Simulation summary

According to r2SCAN, Fe53As in #155 has a density of 7.62 g/cm3, a decomposition energy (negative if stable) of 140 meV per atom, a cohesion energy of 4.50 eV/atom and a Fermi-level density of states of 0.54 per eV per atom.

At the PBEsol level, a TiTa2C3(105) slab in #71 shows a vacuum work function of 3.75 eV.

According to r2SCAN, Ca4GaNbO8 in #14 has a magnetization M of 0.00 μB per atom.

At the HSE06 level, CrO2F2 in P21/c shows a computed band-gap energy of 4.21 eV.

At the r2SCAN level, O_i in TiPt6Ga in #123 shows a binding energy Eb of one inserted O atom of -1.00 eV, a relaxation volume of one O interstitial of 13.0 Å^3 and a ΔM_tot of the cell on adding one O atom of 0.00 μ_B.

At the r2SCAN+rVV10 level, GdZnSi in #187 shows a maximum local magnetic moment of 7.17 μ_B, a μ0M of 1.45 T, an abs((N_↑ − N_↓)/(N_↑ + N_↓)) at EF of 17 % and an energy advantage of parallel spin alignment over the best alternative arrangement of 5 meV per magnetic atom.

According to r2SCAN+rVV10, Lu2OsIr3 in #194 has a magnetization M of 0.00 μB per atom.

According to the study of a defect in DD-RSH-CAM (with r2SCAN+rVV10's lattice and size correction), H_i in (N3S4)(NO3) in #14 has a defect acceptor level above the VBM (DD-RSH-CAM) of 3.15 eV, a deepest defect level from the nearest band edge (DD-RSH-CAM) of 1.53 eV, an interstitial H donor level below the CBM (DD-RSH-CAM) of 1.53 eV and an E_f(H_i⁺) at the VBM (DD-RSH-CAM, relative to H2 gas) of -2.23 eV.

According to r2SCAN, La3CuO in #63 has a γ (most stable face and termination) of 0.66 J m-2 and a WF of the most easily formed facet in its most stable termination of 2.83 eV.

According to DD-r2SCANH with spin-orbit coupling, Rb4HgSe3 in Cc has a difference between the lowest direct and fundamental band gaps (E_dir − Eg) in DD-r2SCANH of 0.00 eV.

According to r2SCAN, neutral V_Ta in Mn2TaSe6 in #162 has a net magnetic moment of the vacancy supercell relative to the pristine supercell of -4.99 μ_B.

According to r2SCAN, ZnV2O4 in #227 (remark: the magnetic order is undecided) has a maximum local magnetic moment of 1.44 μ_B and a μ0M of 0.00 T. When it is measured, the ordered moment is 0.8 μB (for V).